{"compound": "Ti2AlC(0001)/thallium tetrafluoroaluminate (001)", "method": "r²SCAN+rVV10", "shortest distance across [Å]": 2.64, "interface dipole [eV]": 1.24}
{"compound": "Ni3Ge(110)/indium oxide (110)", "method": "r²SCAN+rVV10", "shortest distance across [Å]": 1.83, "interface dipole [eV]": -0.192}
{"compound": "Fm-3m Al(100) on Fd-3m ZnCr2O4(100)", "method": "r²SCAN+rVV10", "shortest distance across [Å]": 1.72, "interface dipole [eV]": -0.625}
{"compound": "erbium(10-11)/CdZnTe2(112) [zincblende (110)]", "method": "r²SCAN+rVV10", "shortest distance across [Å]": 2.96, "interface dipole [eV]": -0.937}
{"compound": "molybdenum(110)/SrN2O6(110)", "method": "r²SCAN+rVV10", "shortest distance across [Å]": 1.83, "interface dipole [eV]": 0.692}
{"compound": "nickel monosilicide (001)/Ba3P4(010), coincidence cell 2", "method": "r²SCAN+rVV10", "shortest distance across [Å]": 2.29, "interface dipole [eV]": 1.91}
{"compound": "silver(110)/Sr3SiO(100)", "method": "r²SCAN+rVV10", "shortest distance across [Å]": 2.48, "interface dipole [eV]": 2.12}
{"compound": "iridium oxide (101)/cesium auride (110)", "method": "r²SCAN+rVV10", "shortest distance across [Å]": 2.64, "interface dipole [eV]": 2.81}
{"compound": "TiRu(111)/bismuth trifluoride (100)", "method": "r²SCAN+rVV10", "shortest distance across [Å]": 1.99, "interface dipole [eV]": -1.56}
{"compound": "rhombohedral germanium telluride (11-20)/trigonal silica(10-11), coincidence cell 2", "method": "r²SCAN+rVV10", "shortest distance across [Å]": 1.80}
{"compound": "Pm-3m SrHg(100) on R-3m Ba2NF(10-14)", "method": "r²SCAN+rVV10", "shortest distance across [Å]": 2.32, "interface dipole [eV]": 2.16}
{"compound": "holmium arsenide (100)/thorium tetrachloride (001)", "method": "r²SCAN+rVV10", "shortest distance across [Å]": 2.79, "interface dipole [eV]": -0.357}
{"compound": "Mo3Ga(110)/aluminum fluoride (10-14), coincidence cell 2", "method": "r²SCAN+rVV10", "shortest distance across [Å]": 2.22, "interface dipole [eV]": -2.48}
{"compound": "P63/mmc Tm(0001) on F-43m InP(110)", "method": "r²SCAN+rVV10", "shortest distance across [Å]": 2.61, "interface dipole [eV]": -0.841}
{"compound": "chromium aluminum carbide (0001)/indium monoselenide (0001) [P-6m2], coincidence cell 2", "method": "r²SCAN+rVV10", "shortest distance across [Å]": 2.38, "interface dipole [eV]": -0.557}
{"compound": "P42/mnm MoO2(100) on R-3 MgPdF6(01-12)", "method": "r²SCAN+rVV10", "shortest distance across [Å]": 1.86, "interface dipole [eV]": -1.67}